W2NdO7 [Cmcm], (100) face | r2SCAN meta-GGA | E_surf: 0.10 J m-2
AlCo2Pr2 [C2/c] | r2SCAN meta-GGA | enthalpy of formation: -0.12 eV/atom
Ga7Al4As11 [R3m] | HSE06 hybrid DFT | theoretical Eg (direct): 1.60 eV
titanium sesquioxide [C2/m] | r²SCAN+U | magnetic moment per atom: 0.00 μ_B/atom
Mn4TaTi [P6_3mc] | r2SCAN meta-GGA | enthalpy of formation: -0.08 eV/atom
Sn2NiCo3 [P2_1/m] | r2SCAN meta-GGA (remark: the magnetic order is undecided) | magnetic moment per atom: 0.57 μ_B/atom
Bi2Sb4Te3 [P-3m1] | r²SCAN+rVV10 | ρ: 7.17 g/cm^3 | formation energy ΔEcp relative to the most competing phases: 12 meV atom⁻¹ | atomisation energy per atom: 2.76 eV/atom | D(EF): 0.04 per eV per atom
cubic potassium fluorosilicate [Fm-3m], (551) face | r2SCAN meta-GGA | E_surf: 0.22 J m-2
Ba3Cd2Sc2P2O5 [I4/mmm], (001) surface | r2SCAN meta-GGA (remark: may be polar) | E_surf: 0.97 J m-2
Al2Co3FeMoHf [Pmm2] | r2SCAN meta-GGA | enthalpy of formation: -0.34 eV/atom
AlAu6P3 [P-1] | r²SCAN+rVV10 | enthalpy of formation: -0.12 eV/atom
ScMnInBi3 [P-3m1] | r²SCAN+rVV10 | magnetic moment per atom: 0.00 μ_B/atom
Mo2Fe3O9 [P2_1] | r²SCAN+U | μ₀M (noncollinearity allowed): 0.03 T | m_net per magnetic atom (spins free to rotate): 0.07 μB
CoW2ScB3 [Cmcm], (131) face | r2SCAN meta-GGA | E_surf: 2.98 J m-2
NbCu5O4 [Immm] | r2SCAN meta-GGA | magnetic moment per atom: 0.00 μ_B/atom
Y2SrTe4 [Cmcm] | HSE06 hybrid DFT | theoretical VBM–CBM gap: 1.06 eV